DFT results

## reaction Rh(PF3)* → Rh* + PF3* on Al/Rh-terminated RhAl(110) precovered with 7.9 P per nm², surface cell area 1.01 nm²
RPBE//rev-vdW-DF2 results
remark: the surface itself rearranges; the layer rearranges into a lower form than its reference; the layer has a lower arrangement that the search missed; counts from the reactant's rearranged layer; the top may be too high, as its layer is in a higher form than the reactant's; the search may have missed a lower arrangement of the layer; the barrier may be too low, as DFT didn't follow the whole path
activation barrier from the adsorbed reactant: 1.04 eV

## elementary step CH3CH2I* → CH3CHI* + H* on Rh(111) precovered with 1.9 cyclopentadienyl groups per nm², surface cell area 1.57 nm²
rev-vdW-DF2 results
remark: this method missed its lab check on clean surfaces' barriers; only an estimate, as no saddle converged; a reactant or product has no intact minimum; further bonds break past the saddle
activation barrier from the adsorbed reactant: 0.36 eV

## reaction HfCp(NH)Cl2* → HfCpNCl2* + H* on Hf/N-terminated HfN(100)
rev-vdW-DF2 results
remark: this method missed its lab check; the barrier may be too low, as DFT didn't follow the whole path
activation barrier from the adsorbed reactant: 1.51 eV

## Ir(CH2CHCH2)3* → Ir(CH2CHCH2)2(CH2CHCH)* + H* on Ir(111)
rev-vdW-DF2 results
remark: this method missed its lab check
activation barrier from the adsorbed reactant: 0.21 eV
energy of the transition state relative to the gas-phase reactant: -1.14 eV

## the reaction Ni(Me-amd)* → Ni(CH3NC(CH3)NCH2)* + H* on Al-terminated NiAl(100), Me-amd: N,N'-dimethylacetamidinate
optB88-vdW//rev-vdW-DF2 results
remark: the same calculation in rev-vdW-DF2 missed its lab check; the barrier may be too low, as DFT didn't follow the whole path
activation barrier from the adsorbed reactant: 0.67 eV

## SiH3CH3* dissociation to SiH2CH3* and H* on NiSi(010) with mixed Ni/Si termination (indexed with b < a < c)
rev-vdW-DF2 results
remark: this method missed its lab check; the barrier may be too low, as DFT didn't follow the whole path
activation barrier from the adsorbed reactant: 0.13 eV
energy of the transition state relative to the gas-phase reactant: -0.76 eV

## the reaction CHNH2* → CHNH* + H* on Al-terminated Ni2Al3(10-11)
optB88-vdW//rev-vdW-DF2 results
remark: the same calculation in rev-vdW-DF2 missed its lab check
activation barrier from the adsorbed reactant: 1.06 eV

## reaction SiH3N(CH3)2* → N(CH3)2* + SiH3* on Ni-terminated δ-Ni2Si(100) (axes b < a < c) precovered with 3.8 N(CH3)2 per nm², surface cell area 1.05 nm²
r2SCAN+rVV10//rev-vdW-DF2 results
remark: the same calculation in rev-vdW-DF2 missed its lab check on clean surfaces' barriers; the surface itself rearranges; the layer rearranges into a higher form than its reference, and a lower one may exist; the barrier may be too high, as the path starts above the reactants' lowest state; may include the slab's own magnetism
activation barrier from the adsorbed reactant: 1.77 eV

## reaction Ru(cymene)(tmm)* → Ru(cyclo[C(C(CH3)2)CHCHC(CH3)CHCH])(tmm)* + H* on Ru(0001) precovered with 7.5 CO per nm², 1.59 nm² cell, cymene: p-cymene, tmm: trimethylenemethane
RPBE//rev-vdW-DF2 results
remark: the barrier may be far too high, as the path may not begin at the reactant's lowest pose; the reactant is unbound in this method, so this means little
activation barrier from the adsorbed reactant: 2.52 eV

## reaction AlH3(N(CH3)3)* → AlH3* + N(CH3)3* on Al/Co-terminated CoAl(110) precovered with 3.3 CH2CHCH2 per nm², surface cell area 0.91 nm²
optB88-vdW//rev-vdW-DF2 results
remark: the same calculation in rev-vdW-DF2 missed its lab check on clean surfaces' barriers; only an estimate, as no saddle converged
activation barrier from the adsorbed reactant: 0.44 eV
energy of the transition state relative to the gas-phase reactant: -2.22 eV

## splitting of CCHCHCHCO* into co-products CHCHCHC* and CO* on the (111) face of platinum
rev-vdW-DF2 results
remark: this method missed its lab check
activation barrier from the adsorbed reactant: 0.55 eV

## the reaction CCO* → C2* + O* on Al/Cu-terminated η2-CuAl(001) (axes b < c < a)
RPBE//rev-vdW-DF2 results
remark: the surface itself rearranges
activation barrier from the adsorbed reactant: 1.17 eV

## reaction Zn(Me-amd)* → Zn* + Me-amd* on Co(0001), Me-amd: N,N'-dimethylacetamidinate
r2SCAN+rVV10//rev-vdW-DF2 results
remark: the same calculation in rev-vdW-DF2 missed its lab check; the saddle has no imaginary mode on a rigid slab
activation barrier from the adsorbed reactant: 0.18 eV

## the reaction Ti(CH3)Cl3* → Ti(CH3)Cl2* + Cl* on Si/Ti-terminated C54-TiSi2(131) (axes a < b < c)
rev-vdW-DF2 results
remark: this method missed its lab check; the barrier may be too low, as DFT didn't follow the whole path; it probably has a faster way to split
activation barrier from the adsorbed reactant: 0.18 eV
energy of the transition state relative to the gas-phase reactant: -2.97 eV

## the reaction Al(CH3CH(CH2)CH3)I* → Al(CH3CH(CH2)CH3)* + I* on Al-terminated D023-ZrAl3(110)
r2SCAN+rVV10//rev-vdW-DF2 results
remark: the same calculation in rev-vdW-DF2 missed its lab check
activation barrier from the adsorbed reactant: 0.03 eV

## reaction Al(N(CH3)2)I* → Al(N(CH3)2)* + I* on Al/Cu-terminated θ-CuAl2(101)
rev-vdW-DF2 results
remark: this method missed its lab check; the surface itself rearranges
activation barrier from the adsorbed reactant: 0.32 eV

## the reaction CHNC(CH3)NCH* → CHNC(CH3)NC* + H* on Al/Ru-terminated RuAl(110)
RPBE//rev-vdW-DF2 results
activation barrier from the adsorbed reactant: 0.16 eV

## Mo(NH3)P(PF3)3(ad) → Mo(NH3)(PF3)3(ad) + P(ad) on β-Mo2N(001) (Mo/N-terminated)
RPBE//rev-vdW-DF2 results
remark: the barrier may be too low, as DFT didn't follow the whole path
activation barrier from the adsorbed reactant: 0.44 eV

## loss of one H atom from adsorbed CHCHCHCHCCH to the N/Ti-terminated TiN(100) surface, leaving CHCCHCHCHC* and H*
optB88-vdW//rev-vdW-DF2 results
remark: the same calculation in rev-vdW-DF2 missed its lab check
activation barrier from the adsorbed reactant: 1.21 eV

## the reaction MoO2(acac)2* → MoO2(CH3C(O)CHC(CH2)O)(acac)* + H* on Mo(321) precovered with 5.4 CH3 per nm², 1.67 nm² cell, acac: acetylacetonate
RPBE//rev-vdW-DF2 results
remark: the layer rearranges into a higher form than its reference, and a lower one may exist; a stray imaginary mode, so a lower structure may lie near; the search may have missed a lower arrangement of the layer
activation barrier from the adsorbed reactant: 0.70 eV

## SiH3N(CH3)2* → N(CH3)2* + SiH3* on tetragonal MoSi2(112) (Si-terminated) with 8.1 CO/nm² preadsorbed, surface cell area 1.24 nm²
optB88-vdW//rev-vdW-DF2 results
remark: the same calculation in rev-vdW-DF2 missed its lab check on clean surfaces' barriers; the surface itself rearranges; the layer rearranges into a lower form than its reference; the layer has a lower arrangement that the search missed; counts from the reactant's rearranged layer; the top may be too high, as its layer is in a higher form than the reactant's; may include a further rebuilding of the surface
activation barrier from the adsorbed reactant: 2.75 eV

## reaction ScCp2Cl* → ScCpCl* + (Cp)* on Al/Sc-terminated Al3Sc(111) precovered with 2.5 (Cp) per nm², surface cell area 2.03 nm²
optB88-vdW//rev-vdW-DF2 results
remark: the same calculation in rev-vdW-DF2 missed its lab check on clean surfaces' barriers; an adsorbed state may be short-lived; the path may rise further; a lower path may have been missed; only an estimate, as no saddle converged; DFT didn't follow the whole path
activation barrier from the adsorbed reactant: 1.31 eV

## the reaction SiN(CH3)2* → N(CH3)2* + Si* on Sc/Si-terminated ScSi(010) (axes c < a < b)
rev-vdW-DF2 results
remark: this method missed its lab check
activation barrier from the adsorbed reactant: 0.35 eV

## SiH2I2* → SiH2I* + I* elementary reaction on Si-terminated IrSi ((011) facet, axes b < a < c) with an F precoverage of 5.1 per nm², surface cell area 1.57 nm²
optB88-vdW//rev-vdW-DF2 results
remark: the same calculation in rev-vdW-DF2 missed its lab check on clean surfaces' barriers; it may split as it lands
activation barrier from the adsorbed reactant: 0.64 eV

## Ta(CH3O)5(NH2)* isomerization to Ta(CH3OH)(CH3O)4(NH)* on ε-TaN(10-11) (N termination)
optB88-vdW//rev-vdW-DF2 results
remark: the same calculation in rev-vdW-DF2 missed its lab check; the barrier may be far too high, as the path may not begin at the reactant's lowest pose; only an estimate, as no saddle converged
activation barrier from the adsorbed reactant: 0.85 eV

## reaction Mo(CH3NCH2)(N(CH3)2)* → Mo(N(CH3)2)* + CH3NCH2* on Si-terminated Mo5Si3(110)
optB88-vdW//rev-vdW-DF2 results
remark: the same calculation in rev-vdW-DF2 missed its lab check
activation barrier from the adsorbed reactant: 1.03 eV